DFT-PBEsol gives the Au-Cu compound Au2Cu3 (C2/m, #12) a mean atomic volume of 14 Å3/atom. DFT-r2SCAN gives ScPS2Se2 (P1) a bulk elastic modulus of 28 GPa. DFT-PBEsol predicts that cesium calcium lead bromide (Cs2CaPbBr6) (Fm-3m, #225) has a mean atomic volume of 38 Å3/atom. SevenNet-0 (machine-learned potential) predicts that CoPt7 (I4/mmm) (+1.6% biaxial strain in the (001) plane) has a mean atomic volume of 15 Å3/atom. DFT-r2SCAN gives Mg2ZnCdO4 (C2/m) a length of lattice vector a of 10.26 Å, a lattice parameter b of 3.072 Å, a c-axis length of 5.363 Å, a density of 5.791 g/cm³ and an average nearest-neighbor distance ⟨dNN⟩ of 2.114 Å. MS-PBEl predicts that ZrPt2S6 (C2/m) has a calculated minimum direct band gap of 1.287 eV. DFT-r2SCAN gives Sr2SiCN4 (C2/m, #12) a ΔEf of -0.8 eV/atom. DFT-PBEsol gives titanium niobium boride (TiNb5B3) (R3, #146) a mean atomic volume of 14 Å3/atom. rSCAN gives Sr2CN2H2 (P-3m1, #164) a mh* (harmonic average over directions) of 1.355 m0. PBEsol+DMFT predicts that the Y-Mn-Al-Sn compound Y3MnAl3Sn2 (P-62m, #189) has a calculated bandgap of 0.0 eV. DFT-HSE06 gives cadmium gold fluoride (CdAuF5) (P-1, #2) ((001) in-plane biaxial strain of -1.5%) a mean atomic volume of 17 Å3/atom. PET-OMat-S (machine-learned potential) gives the Ta-Pd-Cu compound TaPd2Cu (P4/mmm, #123) a bulk elastic modulus of 173 GPa. HSE06+D3 predicts that W2MoSe4Te2 (P3m1) (+1.5% biaxial strain in the (0001) plane, other dimensions held) has an average nearest-neighbor distance ⟨dNN⟩ of 2.586 Å, a shortest bond length from Mo to its first coordination sphere of 2.679 Å and a distance from Mo to its farthest first-shell neighbor of 2.679 Å. DFT-PBEsol gives Si13C (Imm2, #44) (P = 15 GPa) a mean atomic volume of 16 Å3/atom. PET-MAD-S 1.6 (machine-learned potential) gives copper tin phosphide (Cu2SnP2) (P-3m1, #164) a GH of 38.63 GPa, a polycrystalline Young's modulus (Hill) of 101.4 GPa, an elastic constant C11 of 126.5 GPa, an elastic constant C12 of 69.09 GPa, an elastic constant C13 of 66.01 GPa and an elastic constant C33 of 160.8 GPa. DFT (LDA) predicts that ZnGa2S2TeSe (P1, #1) (ε_[001] = +1.6%, uniaxial) has a median optical transition energy E_med of 4.687 eV.